DFT results

Within r2SCAN+rVV10, BiLaSb (Cmce) is found to have a crystallographic density Dx of 8.14 g/cc, an energy above the convex hull of competing phases of 27 meV/atom, a cohesive energy per atom of 4.18 eV/atom and a DOS at the Fermi level of 0.26 per eV per atom.
Ga2GeO5 (Pnnm) (temperature: 300) was studied in Boltzmann equation in the hybrid HSE06, where its HSE06-BTE ⟨κl⟩ at 300 K equals 4.29 W m⁻¹ K⁻¹, its lattice contribution to the thermal conductivity at 300 K, minimized over direction (Boltzmann equation, HSE06 hybrid functional) equals 3.13 W m⁻¹ K⁻¹, its anisotropy factor κ_lat(max)/κ_lat(min) at T = 300 K from the BTE with the HSE06 hybrid functional equals 1.73, its phonon ⟨Γ/ω⟩ at 300 K (HSE06, BTE) equals 3.20 % and its relative coherence contribution to the lattice thermal conductivity at 300 K (BTE, HSE06) equals 13.41 %.